Simulation summary

Fe3Al (Fm-3m), +2% biaxial strain in the (001) plane / PBEsol+DMFT / largest paramagnetic-state d-shell local moment at long times 2.246 Bohr magnetons / instantaneous d-shell moment (maximum over sites) 2.561 Bohr magnetons
cesium vanadium oxide (Cs3VO4) (Imm2, orthorhombic) / HSE06 / calculated energy band gap 4.98 eV
niobium titanium carbide (NbTiC) (P4/nmm, tetragonal) / HSE06 / calculated energy band gap 0.00 eV
ScHfN2 (R-3m) / r2SCAN / calculated energy band gap 0.00 eV
Sr2Mg3CdIn2Sn2 (C2, monoclinic) / r2SCAN / polycrystalline longitudinal elastic wave velocity vl 4.066 km s⁻¹ / isotropic aggregate VS 2.437 km s⁻¹ / Debye temperature from elastic wave velocities 265.1 K
Ta2WMo intermetallic (P4/mmm, tetragonal) / rMS-RPBEl / volume 16.6 Å3/atom
Na3LuBrCl5 (P1, triclinic) / PET-MAD-S 1.6 (machine-learned potential) (remark: without LO-TO splitting) / highest Γ-point phonon frequency 262 cm-1
V7Cr intermetallic (I4/mmm, tetragonal) / PET-OMat-S (machine-learned potential) / lowest zone-centre optic mode frequency (negative when imaginary) 131.4 cm-1
lithium telluride (Li3Te) (Pm-3m, cubic), with the lattice vectors of Ag3Te / PBEsol (remark: doubtful) / Fermi-surface average of vF 7.296 10⁵ m/s
AuPbBi intermetallic (F-43m, cubic) / r2SCAN (remark: without LO-TO splitting) / highest Γ-point phonon frequency 80 cm-1
lanthanum palladium antimonide (LaPdSb) (F-43m, cubic) / PET-OMat-S (machine-learned potential) (remark: without LO-TO splitting) / highest Γ-point phonon frequency 139 cm-1
strontium nickel silicide (Sr2NiSi3) (Pmm2, orthorhombic) / HSE06 (remark: without LO-TO splitting) / highest Γ-point phonon frequency 444 cm-1
Cs4TlI4Cl (I4, tetragonal), ε = +1.6% along [100], all other strain components zero / LDA / energy relative to the unstrained structure 1.209 meV atom⁻¹ / tension-positive uniaxial stress 0.490 GPa
Zn3AgCu2 (P4/mmm) / PET-OMAD-S (machine-learned potential) / G_Hill 29.55 GPa / Young's modulus (Voigt–Reuss–Hill average) 81.76 GPa / elastic stiffness coefficient c11 137.4 GPa / elastic stiffness coefficient c12 98.84 GPa / elastic stiffness coefficient c13 115.0 GPa / elastic stiffness coefficient c33 119.3 GPa
ruthenium aluminum oxide (RuAlO4) (P21/c, monoclinic) / r2SCAN (remark: doubtful) / lowest zone-centre optic mode frequency (negative when imaginary) 136.6 cm-1
Al4AsP3 (Amm2, orthorhombic) / GFN1-xTB (tight binding) (remark: without LO-TO splitting) / highest Γ-point phonon frequency 384 cm-1
A15 Nb3Si (Pm-3n, cubic), +3% isotropic strain within the (001) plane / mBEEF / calculated energy band gap 0.00 eV [measured: unstrained Nb3Si (A15, Pm-3n): band gap = 0 eV (a metal, no gap)]
In5P2As3 (Cm, monoclinic), pressurized to 6 GPa / r2SCAN+rVV10 / volume 25.0 Å3/atom
scandium aluminum nitride (ScAlN2) (I41/amd, tetragonal), pressurized to 12 GPa / PBEsol / relative change in volume ΔV/V0 -4.703 %
La2CoSn intermetallic (R3m, rhombohedral), -1.6% isotropic strain within the (11-20) plane / r2SCAN / cell parameter a 4.580 Å / lattice constant c 16.32 Å / ρ_calc 7.540 g/cm3 / average nearest-neighbor distance 2.860 Å / minimum first-shell distance around La 2.966 Å / maximum first-shell La–neighbour separation r_max 3.672 Å
MgZnGeO4 (Cmc21, orthorhombic) / PBEsol / average high-frequency dielectric constant 4.261 / orientationally averaged refractive index in the long-wavelength limit 2.064
Ca2Cd2AsS2Cl (Imm2, orthorhombic), with the lattice vectors of Ca2Mg2AsS2Cl / r2SCAN / lowest zone-centre optic mode frequency (negative when imaginary) 21.33 cm-1
barium calcium fluoride (BaCaF4) (Cmc21, orthorhombic) / r2SCAN / ρ_calc 3.984 g/cm3 / average nearest-neighbor distance 2.287 Å / cell parameter a 4.384 Å / lattice parameter b 16.14 Å / lattice constant c 5.971 Å / average of the 6 shortest interatomic distances from the Ca site 2.238 Å
Hf3S4Te2 (C2/m, monoclinic) / HSE06+D3(BJ) / lowest zone-centre optic mode frequency (negative when imaginary) 38.95 cm-1
hafnium nitride (Hf3N) (R-3c, rhombohedral) / PBEsol / lowest zone-centre optic mode frequency (negative when imaginary) 87.77 cm-1 / ab-plane electron-phonon resistivity at room temperature 79.58 uOhm cm / phonon-induced electrical resistivity in the c direction at room temperature 40.08 uOhm cm / electron-phonon coupling strength λ 0.494 / electronic mean free path at room temperature 2.722 nm
Be4Zn4S5Se3 (P3m1, trigonal) / PBEsol (remark: doubtful) / c-axis lattice thermal conductivity at room temperature 9.704 W/(m K)
magnesium tin selenide (MgSnSe3) (R-3, rhombohedral) / PBEsol (remark: without LO-TO splitting) / highest Γ-point phonon frequency 252 cm-1
Ti6HfAl intermetallic (P-6m2, hexagonal), -0.5% isotropic strain within the (0001) plane / PET-OMat-S (machine-learned potential) / energy relative to the unstrained structure 0.340 meV atom⁻¹ / direction-averaged in-plane stress σip (positive for tension) -0.545 GPa
strontium tungsten fluoride (SrWF6) (P312, trigonal) / r2SCAN / volume 16.9 Å3/atom
Lu2PtPd intermetallic (Fm-3m, cubic) / LDA / calculated energy band gap 0.00 eV
cesium rubidium gold bromide (CsRb5Au2Br4) (C2/m, monoclinic), -0.5% isotropic strain within the (001) plane / DSH+SOC / calculated minimum vertical band gap 4.762 eV
YRuGe3 (I4mm) / r2SCAN / enthalpy of formation -0.54 eV per atom